First-principles data

Compound, Space group, Method, Remark, Result
Ti4Mn2BeOs, "P4/mmm, No. 123", PBE, doubtful, density of states within about 0.4 eV of the Fermi level 0.822 states/eV per atom
Ta2NbC3, Immm, PET-MAD-S 1.6 (machine-learned potential), -, lowest optical phonon at the zone centre (negative if imaginary) 60.08 cm⁻¹
CuAl2-type Zr2Rh, -, PBEsol, -, density of states within about 0.2 eV of the Fermi level 1.362 states/eV per atom
Ti2MnCo, "P4/mmm, No. 123", SevenNet-l3i5 (machine-learned potential), without LO-TO splitting, top optical phonon 267 cm⁻¹